Simulation summary

W(110), with half a layer of O in threefold hollows (2×1), surface W atom (bonded to 2 O and 10 W, and to C of the adsorbate; 1.1 Å below the adsorbate-free surface's top heavy atom) beside the adsorbed product of the step ZnEt2 → ZnEt* + Et*, coverage 0.88 per nm² by r²SCAN+rVV10 (remark: the product may have lower forms) => shortest W-O bond distance 2.06 Å, longest W–O bond length 2.11 Å, min. W-W bond distance 2.61 Å, d_max(W–W) 3.20 Å, surface–adsorbate W–C bond length 2.51 Å